Calculated properties

formula  space group  case  functional  result
TaMo6  R-3  Nb substituting for Ta, 1 in 5  DFT-r2SCAN  ΔE_sub 0.09 eV
tetragonal ordered Mg0.5Hg0.25Zn0.25Se(100)  I-42m  5.9 Å thick layer  HSEsol  calculated minimum direct band gap 1.461 eV
monoclinic PbMnBr4  P2/m  free-standing 2D crystal, 2L  HSE06+D3  mean distance to the closest neighbouring atom 2.772 Å; vertical distance between the top and bottom atoms 9.600 Å; average interlayer distance d 6.373 Å
orthorhombic Ca8Pd5AuZn2  Fmm2  -  DFT-r2SCAN  E_f -0.63 eV/atom